{"compound": "wurtzite-derived Zn2PN3", "system": "biaxially strained by -2% in the (010) plane", "method": "B1WC", "calculated direct band gap [eV]": 4.917}